Simulation summary

When the Cu$_{Pt}^{0}$ defect in PtNiCuAl$_{3}$ (P3m1) (relative to the pure elements, supercell of 36 atoms) is calculated with PET-MAD-S 1.6 (machine-learned potential), the E$_{form}$ is 1.91 eV. When the (010) surface of Nb3Pd (Cmmm) (4.4 Å film) is calculated with HSE06, the calculated band gap is 0.00 eV. We ran BEEF-vdW on the Ga$_{Ge}$ defect (6-fold site) in Al$_{6}$Ge$_{5}$ (R$\bar{3}$c) (1 out of 30) (remark: doubtful: it includes the strain energy of another functional's geometry) and found that its ΔE$_{sub}$ is 0.31 eV. We ran LDA on a neutral In vacancy in InGaP2 (P3m1) (36-atom cell) (remark: doubtful) and found that its net magnetic moment of the simulation cell (spin only) is 0.247 μB and its max. atomic spin moment m$_{s}$ is 0.048 μB. When Ti$_{5}$Co$_{3}$ (P4/mmm) is calculated with SOGGA (remark: doubtful: the run may have ended in a false, metastable or unconverged electronic or spin state), the D(E) averaged from about 0.4 eV below to about 0.4 eV above E$_{F}$ is 1.134 states/eV per atom and the max. atomic spin moment m$_{s}$ is 0.005 μB. We ran r2SCAN on KTlCl$_{4}$(001) (I4$_{1}$/a) (t$_{film}$ = 7.5 Å) and found that its ionization energy is 8.02 eV. When CoPtCu$_{2}$(110) (P4mm) (t$_{film}$ = 7.5 Å) is calculated with LDA, the magnetic moment per atom is 0.49 Bohr magnetons per atom. When La2FeRhGe4 (Pm) is calculated with PBEsol, the D(E) averaged from about 0.4 eV below to about 0.4 eV above E$_{F}$ is 0.538 states/eV per atom. When SrLa2S2F4 (I4/mmm) is calculated with SevenNet-l3i5 (machine-learned potential), the second-order elastic constant C$_{44}$ is 42.36 GPa, the Hill-averaged Poisson ratio is 0.290, the speed of sound (longitudinal, polycrystalline) is 5.269 km s⁻¹, the shear sound speed (polycrystalline) is 2.866 km s⁻¹ and the θ$_{D}$ from elastic constants is 361.2 K. When Ti$_{2}$CuAl$_{3}$(10$\bar{1}$0) (P6$_{3}$/mmc) (t$_{film}$ = 8.9 Å) is calculated with PBEsol, the magnetic moment per atom is 0.18 Bohr magnetons per atom. We ran PBEsol on the Au$_{Si}$ defect in tribarium silicate (I4/mcm) (1 out of 4) and found that its ΔE$_{sub}$ is 10.88 eV. We ran r2SCAN on the Ge$_{Al}$ defect in CuGa$_{4}$Al (I4/mcm) (1 out of 4) and found that its D(E) averaged from about 0.4 eV below to about 0.4 eV above E$_{F}$ is 0.312 states/eV per atom. We ran PBEsol on SrLa7 (Immm) and found that its min. optical phonon freq. at Γ (imag. as negative) is 31.76 cm^-1. We ran LDA on Ga substituting for Al (site 3 of 4) in Ti5Mo3Al4N4 (P3m1) (25% Ga) and found that its D(E) averaged from about 0.4 eV below to about 0.4 eV above E$_{F}$ is 0.552 states/eV per atom. When Sn substituting for Te in chalcopyrite CuGaTe2 (I-42d) (1 in 16) is calculated with r2SCAN, the ΔE$_{sub}$ is 1.60 eV. We ran BEEF-vdW on the V$_{Sb}^{0}$ defect (site 1 of 3) in Sr$_{2}$PtNi$_{3}$Sb$_{4}$ (P$\bar{4}$m2) (relative to the pure elements, supercell of 30 atoms) (remark: doubtful: it includes the strain energy of another functional's geometry) and found that its E$_{form}$ is 1.18 eV. We ran r2SCAN on SrMnTeO$_{6}$(11$\bar{2}$0) (P312) (t$_{film}$ = 7.6 Å) and found that its electron affinity (EA) is 4.87 eV. We ran r²SCAN+rVV10 on NaAu3Co4O8 (Imm2) (remark: doubtful: it includes the strain energy of another functional's geometry) and found that its ΔH$_{mix}$ relative to AuCoO$_{2}$ (P63/mmc) and NaCoO$_{2}$ (P63/mmc) is 52.80 meV per atom. When Ti$_{5}$NbIr$_{6}$(010) (Immm) (t$_{film}$ = 10.5 Å) is calculated with HSE06 (remark: doubtful: it includes the strain energy of another functional's geometry), the E$_{surf}$ is 3.12 J/m2. When the Cu$_{Cd}$ defect in Ag$_{2}$CdSiSSe$_{3}$ (Cm) (1 out of 4) is calculated with r2SCAN, the cell length a is 7.982 Å, the lattice parameter b is 8.102 Å, the c lattice constant is 7.177 Å, the ⟨d$_{NN}$⟩ (dopant site, 4-fold coordination) is 2.428 Å and the per-atom volume change ΔV/V$_{0}$ is -2.321 %. We ran LDA on the Zr$_{Sn}^{0}$ defect in a sheet of ZrTiSnS$_{6}$ (supercell size: 36 atoms) and found that its electron affinity (EA) is 6.09 eV. We ran HSE06 on CoNiCu$_{6}$ (P3m1) and found that its calculated band gap is 0.00 eV. We ran rVV10 on a 2D sheet of La$_{2}$SnI$_{2}$ (P$\bar{3}$m1) (number of layers: 2) (remark: doubtful: the gap is so narrow that the bands may be inverted) and found that its m$_{e}$* is 0.22 m₀. When BiGaO$_{3}$ (P2$_{1}$/c) is calculated with mBEEF, the harmonic mean of the directional hole effective masses is 2.153 m₀.